DFT results

formula	system	theory	remark	result
β-Si3N4(0001) with 6.0 NH2/nm² and 6.0 NH/nm² after substituting F for 4.0 NH2/nm²	one impact of a neutral 50 eV Ar atom, incident at 90° to the surface plane, undeflected path 1.43 Å from F and 1.64 Å from H, respectively 0.2 and 0.8 Å beneath the highest host atom, depth positive below that atom, target temperature 0 K	r2SCAN molecular dynamics	one trajectory, not a mean	kinetic energy of the substrate at t = 0.8 fs 0.00 eV; kinetic energy of the substrate at t = 5 fs 0.00 eV; kinetic energy of the substrate at t = 9.2 fs 0.02 eV; kinetic energy of the substrate at t = 13.4 fs 0.47 eV; kinetic energy of the substrate at t = 17.8 fs 3.43 eV; kinetic energy of the substrate at t = 23.7 fs 13.23 eV
amorphous Ga-Zn mixed oxide with a molar Ga-to-Zn ratio of 5:1	O atom (bonded to 3 Ga; 2.80 Å from the defect) at an O vacancy (charge 0; the missing O was bonded to 3 Ga and 1 Zn; nearest metals Ga at 1.6 Å, Ga at 1.8 Å, Ga at 2.1 Å, Zn at 2.7 Å and Ga at 3.5 Å)	r2SCAN	such values missed their lab check; a learned potential made the glass	¹⁷O quadrupole coupling C_Q (eQV_zz/h) 5.54 MHz; η_Q 0.45